First-principles data

We ran r2SCAN on rhombohedral Ti2PtN [R-3m] and found that its total DOS at the Fermi energy calculated with SOC is 0.55 per eV per atom and its E_coh with spin-orbit coupling is 6.20 eV atom⁻¹.
We ran r2SCAN on monoclinic Ag2Au5Zn3 [C2/c] and found that its total DOS at the Fermi energy calculated with SOC is 0.25 per eV per atom.
We ran r2SCAN on tetragonal Sc2HfAl [P4/mmm] and found that its total DOS at the Fermi energy calculated with SOC is 0.85 per eV per atom and its E_coh with spin-orbit coupling is 4.63 eV atom⁻¹.
When cubic Ca3Ni4Sn4 [I-43m] is calculated with r2SCAN, the total DOS at the Fermi energy calculated with SOC is 0.61 per eV per atom.
We ran r2SCAN on monoclinic Rh7Sn3 [C2/m] and found that its total DOS at the Fermi energy calculated with SOC is 0.57 per eV per atom.
When tetragonal Ba2PdAu3In4 [P-4m2] is calculated with r2SCAN, the total DOS at the Fermi energy calculated with SOC is 0.51 per eV per atom.
We ran r2SCAN on tetragonal MgTiTa [P4/nmm] and found that its total DOS at the Fermi energy calculated with SOC is 0.81 per eV per atom and its E_coh with spin-orbit coupling is 4.56 eV atom⁻¹.
When tetragonal MgHf [P4/nmm] is calculated with r2SCAN, the total DOS at the Fermi energy calculated with SOC is 0.38 per eV per atom and the E_coh with spin-orbit coupling is 3.87 eV atom⁻¹.